{"formula": "OH-terminated amorphous HfO2 (6.7 OH nm⁻²)", "case": "reaction O-H* + Hf(NMe2)4 → O-Hf(NMe2)3* + HNMe2 (Hf(NMe2)4 = tetrakis(dimethylamido)hafnium) at a full inhibitor layer of imidazole (bound by imidazole + OH* → C3H3N2* + H2O; 3.3 per nm²), A = 1.19 nm², P = 10 Pa", "xc": "transition-state theory on ωB97M-V//r²SCAN+rVV10", "remark": "not checked against measurements; one patch of a glass that a learned potential made; with estimated vibrations", "log10 of the net rate per site in s⁻¹ at 150 °C, ignoring competing reactions": 4.1, "log10 of the net rate per site in s⁻¹ at 250 °C, ignoring competing reactions": 4.1, "log10 of the net rate per site in s⁻¹ at 350 °C, ignoring competing reactions": 4.0}
{"formula": "OH-terminated amorphous SiO2 (4.1 OH nm⁻²)", "case": "reaction AlH3(NMe3) → AlH3* + NMe3 (AlH3(NMe3) = trihydrido(trimethylamine)aluminium), A = 1.45 nm², P = 10 Pa", "xc": "transition-state theory on rev-vdW-DF2//r²SCAN+rVV10", "remark": "this method missed its lab check on sticking probabilities; one patch of a glass that a learned potential made; the saddle may be that of another motion; the slab has a lower form", "log10 of the net rate per site in s⁻¹ at 150 °C, ignoring competing reactions": 1.4, "log10 of the net rate per site in s⁻¹ at 250 °C, ignoring competing reactions": 1.8, "log10 of the net rate per site in s⁻¹ at 350 °C, ignoring competing reactions": 1.8, "log10 of the net rate per site in s⁻¹ at 450 °C, ignoring competing reactions": 1.7}
{"formula": "(2×2)-O/Ru(0001) with 1/4 ML of O at hcp sites", "case": "reaction Ru(tmm)(CO)3 → C7H5O3Ru* + H* (by C-H scission, on the surface's metal atoms; Ru(tmm)(CO)3 = tricarbonyl(trimethylenemethane)ruthenium) at a full inhibitor layer of (dimethylamino)trimethylsilane (bound by SiMe3(NMe2) → SiC3H9* + C2H6N*; 1.1 per nm²), A = 1.76 nm², P = 10 Pa", "xc": "transition-state theory on optB88-vdW//r²SCAN+rVV10", "remark": "not checked against measurements; assumes that the H is carried off; no path to this product was searched; the inhibitors move aside, over an unknown barrier; with estimated vibrations", "log10 of the net rate per site in s⁻¹ at 150 °C, ignoring competing reactions": 4.2, "log10 of the net rate per site in s⁻¹ at 250 °C, ignoring competing reactions": 4.1, "log10 of the net rate per site in s⁻¹ at 350 °C, ignoring competing reactions": 3.6}
{"formula": "clean W(110) surface", "case": "reaction Mo(NtBu)2(NMe2)2 → Mo(NtBu)(NMe2)2* + NtBu* (Mo(NtBu)2(NMe2)2 = bis(tert-butylimido)bis(dimethylamido)molybdenum) at a full inhibitor layer of aniline (bound by aniline → C6H6N* + ½ H2; 2.7 per nm²), A = 1.48 nm², P = 10 Pa", "xc": "transition-state theory on r²SCAN+rVV10", "remark": "not checked against measurements; from a constrained structure, not a true saddle; the final products' energy is unknown; with estimated vibrations", "log10 of the net rate per site in s⁻¹ at 150 °C, ignoring competing reactions": -54.4, "log10 of the net rate per site in s⁻¹ at 250 °C, ignoring competing reactions": -45.3, "log10 of the net rate per site in s⁻¹ at 350 °C, ignoring competing reactions": -39.1}
{"formula": "clean TiN(100)", "case": "reaction Ru(EtCp)2 → C14H17Ru* + H* (by C-H scission, on the surface's metal atoms; Ru(EtCp)2 = bis(ethylcyclopentadienyl)ruthenium) at a full inhibitor layer of 1-octanethiol (bound by OctSH → C8H17S* + ½ H2; 5.6 per nm²), A = 1.78 nm², P = 10 Pa", "xc": "transition-state theory on r²SCAN+rVV10", "remark": "not checked against measurements; from a constrained structure, not a true saddle; its electronic state is in doubt; the final products' energy is unknown; with estimated vibrations", "log10 of the net rate per site in s⁻¹ at 150 °C, ignoring competing reactions": -78.0, "log10 of the net rate per site in s⁻¹ at 250 °C, ignoring competing reactions": -63.3, "log10 of the net rate per site in s⁻¹ at 350 °C, ignoring competing reactions": -53.2}